Computed values

We ran DFT (r2SCAN) on tetragonal BiHfZr (I4mm) and found that its electronic DOS in a window of about ±0.2 eV centered on the Fermi energy is 0.879 states/eV per atom and its mean magnitude of the group velocity on the Fermi surface is 2.801 10⁵ m/s.